Formula & Space group & Case & Theory & Remark & Result \\
\hline
Bi on W's site in free-standing monolayer 2H-WS2 & - & - & hybrid DFT (HSE06) & not checked against measurements & formation energy when neutral (from solid Bi and bcc W) 6.95 eV \\
diamond-cubic Ge & Fd-3m & O on Ge's site, charge -1, 1 unpaired electron, O relaxed off the site, like an interstitial beside a vacancy, no free-carrier scattering, 1e20 defects/cm³ & PBEsol (partly with r2SCAN force constants) + T-matrix and Boltzmann transport & the same calculation in r2SCAN missed its lab check on dopants that give free carriers; leaves out scattering by the defect's spin or reorientation; from a small supercell, whose images affect the defect strongly; the host's gap nearly or wholly closes in this functional; rough, as an atom is too loosely held to be harmonic; the force constants are rough; sensitive to a small gap between the defect's levels & avg. phonon-defect relaxation rate 1/τ$_{def}$ (f = 0.5 THz) 0.69 ns⁻¹; avg. phonon-defect relaxation rate 1/τ$_{def}$ (f = 1 THz) 24 ns⁻¹; avg. phonon-defect relaxation rate 1/τ$_{def}$ (f = 1.5 THz) 170 ns⁻¹; avg. phonon-defect relaxation rate 1/τ$_{def}$ (f = 2 THz) 100 ns⁻¹; avg. phonon-defect relaxation rate 1/τ$_{def}$ (f = 3 THz) 94 ns⁻¹; avg. phonon-defect relaxation rate 1/τ$_{def}$ (f = 4 THz) 74 ns⁻¹ \\
isolated neutral As–Pd atom pair & - & ΔE = E$_{pair}$ − ΣE_atom, lowest electronic state identified & scalar-relativistic PBE0 & not checked against measurements & interaction energy at a separation of 0.3 Å 9383.1 eV; interaction energy at a separation of 0.35 Å 6266.0 eV; interaction energy at a separation of 0.4 Å 4391.8 eV; interaction energy at a separation of 0.45 Å 3161.4 eV; interaction energy at a separation of 0.5 Å 2247.9 eV; interaction energy at a separation of 0.6 Å 1205.3 eV \\
Cl_i defect in amorphous Ga-Zn oxide, cation ratio Ga:Zn = 5:1 & - & at a site where it rests at charge -1 as a chloride ion, with Cl bonded to Zn at 2.26 Å, Ga at 2.49 Å, Zn at 2.76 Å, Fermi level at the conduction band minimum, against ½Cl2 & HSE06 (relaxed in HSE06) & a learned potential made the glass; not checked against measurements; one site in one model & formation energy in charge state -1 -1.13 eV \\
gaseous Sn(OAc)⁻ & - & rearranged, anion of: (acetato)tin & ωB97M-V//ωB97X-D3(BJ) & - & spin multiplicity of the lowest electronic state 3 \\
In-Zn-O in the amorphous phase (In:Zn at. ratio 1:3) & - & Zn atom (bonded to 4 O; 3.05 Å from the defect) at interstitial H (charge -1; as H on metal; nearest metals Zn at 1.7 Å, Zn at 1.8 Å, Zn at 2.5 Å, Zn at 2.6 Å and Zn at 3.0 Å) & HSE06 on r2SCAN geometries & such values missed their lab check; a learned potential made the glass; usually not the lowest form at this charge; includes a lasting rearrangement of the glass & ⁶⁷Zn C_Q 27.2 MHz \\
reaction AlH(N(CH3)2)2* → Al(N(CH3)2)2* + H* on Al-terminated Al3Ta(110) & - & - & optB88-vdW//rev-vdW-DF2 & the same calculation in rev-vdW-DF2 missed its lab check; no saddle was found on the path; the top lies below the separated reactants or products & top of the proposed energy profile, referenced to the adsorbed reactant 0.74 eV; barrier along the proposed path, relative to the gas-phase reactant -2.27 eV \\
HF on Si-terminated tetragonal WSi$_2$(112) & - & - & r2SCAN+rVV10//rev-vdW-DF2 & the same calculation in rev-vdW-DF2 missed its lab check on binding energies & adsorption free energy in the harmonic approximation at 200 °C and 10 Pa 0.63 eV; adsorption free energy in the harmonic approximation at 300 °C and 10 Pa 0.82 eV; adsorption free energy in the harmonic approximation at 400 °C and 10 Pa 1.00 eV \\
N on O's site in amorphous In-Ga-Zn oxide (In:Ga:Zn = 3:1:1) & - & at an O site originally bonded to Zn at 1.92 Å, In at 2.06 Å, In at 2.08 Å & DD-PBE0 & a learned potential made the glass; not checked against measurements, and a related check on crystals missed; a single hole may be bound too weakly; one site in one model & (1+/0) level's depth below the conduction band minimum 1.07 eV; (0/1−) level's depth below the conduction band minimum 0.91 eV; (1+/0) level relative to the valence band maximum 1.87 eV; (0/1−) level relative to the valence band maximum 2.02 eV \\
one Bi atom on free-standing graphene with a divacancy whose 4 rim atoms are replaced by N and O in turn & - & - & HSE06+rVV10 on r2SCAN+rVV10 geometries & the same calculation in r2SCAN+rVV10 missed its lab check; may not be converged; the highest hop lies on one face, not in the crossing & transition-state energy for penetration relative to the free atom 1.42 eV; energy at the through-sheet saddle point with respect to an adatom on the defect-free sheet 1.62 eV \\
gas-phase reaction Te(NEtMe)2 → TeH(NEtMe) + MeN=CHMe & - & - & CCSD(T)//PBE0-D3(BJ) & not checked against measurements & ΔH^‡(298 K), single step 184.1 kJ mol⁻¹ \\
Si(110), with one H on each top Si atom & - & etch step (*Si)(*SiH)2SiF + HF(g) + HF(g) → (*Si)(*SiH)SiF2 + *SiH2 + HF(g) (HF breaking the Si-Si chain bond, with a second HF as the proton's relay), 1.25 nm² cell & r2SCAN+rVV10 & - & change in zero-point energy from the adsorbed reactant to the transition state -0.15 eV; zero-point energy difference, transition state minus isolated reactants -0.01 eV; zero-point vibrational energy (ZPVE) correction to the coadsorption energy of the two unreacted molecules 0.14 eV; zero-point vibrational energy (ZPVE) correction to the reaction energy, with reactants and products at infinite separation 0.04 eV \\
CHNH$_2$_ad → CNH$_2$_ad + H_ad on the (010) facet of ScSi terminated by both Sc and Si (axis lengths c < a < b) & - & - & RPBE//rev-vdW-DF2 & not checked against measurements; the program warned about an electronic state & reaction energy E$_{rxn}$, non-interacting separate adsorbates 0.04 eV \\
N_O in amorphous In-Ga-Zn-O (In:Ga:Zn = 2:1:1) & - & oxygen position formerly bound to zinc (1.98 Å) and indium (2.07, 2.15, 2.28 Å), electron chemical potential at the CBM, atomic references ½N$_2$ and ½O$_2$ & DD-PBE0 & a learned potential made the glass; not checked against measurements, and a related check on crystals missed; one site in one model & formation energy in charge state +1 5.62 eV; formation energy in charge state -1 3.70 eV \\
P42/nmc-phase ZrO$_2$ whose cation sites are 6.25% Mg and whose O sites are 3.12% vacant, the vacancies compensating the dopant & - & epitaxially strained to the (111) plane of the polar phase at 0% biaxial strain, in its own lowest-energy orientation, single Zr$_{30}$Mg$_2$O$_{62}$ SQS & r2SCAN+rVV10 & - & crystal density 5.870 g/cc; effective phonon frequency of the polar modes 233 cm⁻¹ \\
aqueous [Ni(C2O4)2(H2O)2]²⁻ & - & octahedral, triplet, ligand bound by 4 carboxyl O; ligand, in any protonation state: oxalate & ωB97M-V/SMD//B3LYP-D4 with no outer waters & - & ligand carboxyl O–Ni Wiberg bond order 0.18; Wiberg bond index for Ni–O(aqua) 0.14 \\
CaAl$_2$ & Fd-3m, no. 227 & Al-rich by 0.2 at.% & r2SCAN + dilute-defect thermodynamics & this method missed its lab check on diffusion in compounds & effective activation energy for Al vacancy-mediated diffusion at 300 °C (formation + migration) 2.66 eV; effective activation energy for Ca vacancy-mediated diffusion at 300 °C (formation + migration) 1.24 eV; Arrhenius activation energy of Al antisite-vacancy pair diffusion at 300 °C, including defect formation and migration 1.61 eV; Arrhenius activation energy of Ca antisite-vacancy pair diffusion at 300 °C, including defect formation and migration 5.96 eV; total effective activation energy for diffusion by vacancy pairs (divacancies) at 300 °C, formation plus migration 2.94 eV; effective activation energy for diffusion via the Al interstitial at 300 °C (formation + migration) 2.74 eV \\
gaseous MoCl4(NCMe)2 & - & name: bis(acetonitrile)tetrachloromolybdenum & ωB97M-V//ωB97X-D3(BJ) & - & positive-ion energy change on relaxing from the neutral's geometry -0.53 eV; anion relaxation energy (E$_{relaxed}$ − E$_{neutral}$ geometry) -0.34 eV \\
TiN (100), bare & - & reaction RuCp2 → C10H9Ru* + H* (by C-H scission, with the H going to the surface's N; RuCp2 = bis(cyclopentadienyl)ruthenium) at a full inhibitor layer of butylphosphonic acid (bound by BuPO3H2 → PC4H10O3* + ½ H2; 5.6 per nm²), less one molecule per cell,, surface cell area 1.78 nm², p = 10 Pa & transition-state theory on rev-vdW-DF2//r2SCAN+rVV10 & not checked against measurements; a structure isn't fully relaxed; from a constrained structure, not a true saddle; the final products' energy is unknown; with estimated vibrations & log10 of the site-normalised net rate (s⁻¹) at 150 °C, parallel reactions not considered -54.9; log10 of the site-normalised net rate (s⁻¹) at 250 °C, parallel reactions not considered -44.3; log10 of the site-normalised net rate (s⁻¹) at 350 °C, parallel reactions not considered -37.1 \\
atomic H on the (0001) face of β-Si$_3$N$_4$ with 6.0 OH and 6.0 NH per nm² & - & adsorbate surface density 0.67 × 10¹⁸ m⁻² & r2SCAN+rVV10 & not checked against measurements; the surface is metastable, as it has a lower form & adsorption energy (negative if bound) -0.12 eV; adsorption energy referenced to half a gas-phase H$_2$ molecule 2.22 eV \\
zircon-type ZrSiO$_4$ & - & Si vacancy, charge-state-specific ground-state geometry & DFT (r2SCAN) & a doubtful state; the supercell may bias an open shell's anisotropy; not checked against measurements & rate of change of the formation energy with equibiaxial tensile strain in (001), charge -1, Fermi level at the top of the valence band -105 meV/%; strain derivative of the defect formation energy for uniaxial stress along [100] (tensile strain positive), charge state -1, E$_F$ at the VBM, minimum over defect orientations -55 meV/%; maximum strain derivative of the defect formation energy over orientations, uniaxial tension along [100], charge state -1, Fermi level at the VBM -45 meV/% \\
Ab Bc-stacked BN bilayer at 0° twist & - & 2 GPa pressure applied perpendicular to the layers, first letter is the lowest site, anion sites in capitals & HSE06-D3(BJ) on r2SCAN+rVV10 geometries & not checked against measurements & out-of-plane potential difference (top minus bottom, in vacuum) 160.9 mV \\
reaction TiCpCl2* + AlH(CH3)2Cl* → TiHCpCl2* + Al(CH3)2Cl* on Al-terminated Al3Ti(110) & - & - & harmonic transition-state theory on RPBE//rev-vdW-DF2 & a much lower path may exist & 200 °C forward rate constant per site at unit coverages, log10(k/s⁻¹) 0.4; 300 °C forward rate constant per site at unit coverages, log10(k/s⁻¹) 2.6; 400 °C forward rate constant per site at unit coverages, log10(k/s⁻¹) 4.1 \\
Na+Al co-substituted rocksalt ZnO (cation-site fractions: 16.7% Na, 16.7% Al) & - & 0 GPa, Zn$_{32}$Na$_8$Al$_8$O$_{48}$ quasirandom supercell, single configuration & r2SCAN+rVV10 & - & average AIM (Bader) charge of Zn 1.32 e; average AIM (Bader) charge of Al 2.58 e; average AIM (Bader) charge of Na 0.85 e; average AIM (Bader) charge of O -1.45 e \\
V_O + F near the interface of a-HfO$_2$ on a-InGaZnO$_4$ & - & within non-crystalline InGaZnO$_4$, 1.0 Å from interface no. 1 & DFT (r2SCAN) & one site in one model; one charge is only metastable; the glass itself may hold the carrier; includes a wider rearrangement of the stack; the same calculation in HSE06 missed its lab check & 0/-1 trap level above the valence band edge of amorphous InGaZnO$_4$ 1.86 eV \\
amorphous In-Ga-Zn-O (In:Ga:Zn = 4:2:3) & - & In atom (bonded to 5 O at 2.07 to 2.27 Å), defect-free, melt-quenched sample 4 & HSE06 on r2SCAN geometries & such values missed their lab check, which had only other elements; a learned potential made the glass & quadrupole coupling constant C_Q of ¹¹⁵In 213 MHz \\
gaseous V(CF3)Cl3⁺ & - & singlet, cation of: trichloro(trifluoromethyl)vanadium & ωB97X-D3(BJ) & - & ZPVE 0.518 eV; lowest harmonic vibrational wavenumber 67 cm⁻¹; maximum harmonic vibrational wavenumber 1271 cm⁻¹ \\
Cl atom transfer from adsorbed SiCl$_3$F to the Si-terminated C54-TiSi$_2$(111) surface, leaving SiCl$_2$F* & - & - & RPBE//rev-vdW-DF2 & - & apparent activation energy relative to the gas-phase reactant 1.11 eV \\
gas-phase dissociation PMe2⁻ → PMe + CH3⁻ & - & - & ωB97M-V//ωB97X-D3(BJ) & not checked against measurements & dissociation energy (T = 0 K) 3.50 eV \\
F-43m 3C-SiC with Ga impurities filling 3.12% of the Si sites (N_Ga = 1.5×10²¹ cm⁻³) & - & periodic neutral impurities, r2SCAN lattice of the undoped host, spin-orbit coupling neglected & DFT (r2SCAN) & not checked against measurements & energy shift of the top of the valence band on doping, with the cores of the host atoms lined up 0.134 eV; unfolded spectral weight of the valence band maximum 88 %; fraction of the valence band edge state on gallium 4.6 %; shift of the conduction band minimum on doping, referenced to the host atomic cores 0.109 eV; spectral weight retained by the conduction band edge 98 %; gallium character of the conduction band edge 2.1 % \\
the reaction CH3N(CH)NH2* → CH3NCH* + NH2* on Co(0001) & - & - & harmonic transition-state theory on RPBE//rev-vdW-DF2 & - & log10 of the rate constant of the forward reaction in s⁻¹ at 200 °C 9.7; log10 of the rate constant of the forward reaction in s⁻¹ at 300 °C 10.4; log10 of the rate constant of the forward reaction in s⁻¹ at 400 °C 10.9; log10 of the reverse reaction rate per site in s⁻¹ at unit coverages and 300 °C -5.0 \\
amorphous Ga-Zn oxide (Ga:Zn = 1:5) & - & Ga atom (neighbours O at 1.83, 1.83 and 1.87 Å; nearest metal Zn at 2.80 Å; 1.69 Å from the defect) with the most spin in its sphere at an O vacancy (charge +1; the missing O was bonded to 1 Ga and 3 Zn; nearest metals Ga at 1.7 Å, Zn at 1.8 Å, Zn at 2.8 Å, Zn at 2.8 Å and Zn at 3.1 Å) & DFT (r2SCAN) & not checked against measurements; a learned potential made the glass; this method's Ga and In couplings were 30 to 70% too small in two measured radicals; the isotropic part lacks core polarization; this form is never the stable one in HSE06 & ⁶⁹Ga isotropic hyperfine coupling constant 1357 MHz; ⁶⁹Ga principal hyperfine coupling (smallest in magnitude) 1291 MHz; principal ⁶⁹Ga hyperfine coupling constant of intermediate magnitude 1294 MHz; ⁶⁹Ga HFC tensor principal value of greatest magnitude 1486 MHz \\